We ran PBEsol on HSE06 geometries on an oxygen–hydrogen defect pair (O_i–H_i) in monoclinic HfO2 (space group P21/c) (charge 0, spin 1/2, about C1 symmetry, nucleus: Hf with 8 O at 2.09 to 2.38 Å, 2.19 Å from the atom with the most spin) (remark: this charge is never the stable one) and found that its integrated spin magnetization in the atom's Voronoi volume is -0.006 electrons.

When an interstitial vanadium atom in Si (charge +1, spin 2, about D2d symmetry, nucleus: Si with 4 Si at 2.35 to 2.36 Å, 4.52 Å from the atom with the most spin, mean of 8 alike) is calculated with DD-PBE0 on HSE06 geometries (remark: the ground state is unsure), the integrated spin magnetization in the atom's Voronoi volume is 0.008 electrons.

We ran PBEsol on HSE06 geometries on a missing silicon atom (VSi) in beta-Si3N4 (charge 0, spin 1, about Cs symmetry, nucleus: Si with 4 N at 1.71 to 1.74 Å, 1.71 Å from the atom with the most spin, mean of 2 alike) and found that its integrated spin magnetization in the atom's Voronoi volume is 0.004 electrons.

When a carbon self-interstitial (C_i) in 4H-SiC (4H polytype, charge 0, spin 1, about Cs symmetry, nucleus: Si with 4 C at 1.78 to 1.88 Å, 2.56 Å from the atom with the most spin) is calculated with DD-PBE0 on HSE06 geometries, the integrated spin magnetization in the atom's Voronoi volume is 0.079 electrons.

When Mg on Si's site next to N on O's site in α-quartz SiO2 (space group P3221) (charge 0, spin 1/2, about C1 symmetry, nucleus: Si with 4 O at 1.60 to 1.71 Å, 2.87 Å from the atom with the most spin) is calculated with DFT-HSE06, the integrated spin magnetization in the atom's Voronoi volume is 0.007 electrons, the spin-up minus spin-down p occupation in the atom's PAW sphere is 0.002 electrons and the d-orbital spin population in the atom's PAW sphere is 0.004 electrons.